r2SCAN predicts that Ge-site Al impurity at the 90-degree Shockley partial dislocation in Ge (space group Fd3̄m, cubic) (Burgers vector 1/6⟨112⟩, line along ⟨110⟩, glide plane (111), core structure: glide set, with the single-period reconstruction, one defect per 16.1 Å of line) (remark: this method missed its lab check in Si) has a binding energy to the dislocation (positive if they attract, charge -1) of 0.30 eV. HSE06 on r2SCAN geometries gives Ge_Si at the C core of the vacancy-type Frank partial in SiC (space group P6₃mc, hexagonal) (4H polytype, Burgers vector 1/4[0001], line along ⟨11-20⟩, fault plane (0001), lowest core structure found, one defect per 12.3 Å of line) (remark: the same calculation in r2SCAN missed its lab check in Si; the clean core has a lower form, which was corrected for; the core shifts or is rebuilt, so it depends on the defects' spacing) a binding energy to the dislocation (positive if they attract, Fermi level 0.74 eV above the valence band) of 0.83 eV and a binding energy to the dislocation (positive if they attract, Fermi level 2.27 eV above the valence band) of 0.33 eV. HSE06 on r2SCAN geometries predicts that interstitial C at the Frank partial of vacancy type in Si (space group Fd-3m) (Burgers vector 1/3⟨111⟩, line along ⟨110⟩, fault plane (111), core structure: 5/7 ring, with every atom fourfold, one defect per 15.4 Å of line) (remark: the same calculation in r2SCAN missed its lab check) has a binding energy to the dislocation (positive if they attract, charge 0) of 2.72 eV. r2SCAN gives the Ga vacancy at the Ga core of the Lomer edge dislocation in GaAs (space group F-43m) (Burgers vector 1/2⟨110⟩, line along ⟨110⟩, glide plane (001), core structure: 5/7 ring, one defect per 16.0 Å of line) (remark: this method missed its lab check in Si; may be much too strong, as the cell's other dislocations add to the shear; includes the potential of a charged line, which depends on the cell; the crystal between the cell's cores is strongly sheared; a neighbour fills the vacancy at the core or in the bulk) a binding energy to the dislocation (positive if they attract, Fermi level 0.24 eV above the valence band) of 1.96 eV and a binding energy to the dislocation (positive if they attract, Fermi level 0.37 eV above the valence band) of 1.37 eV.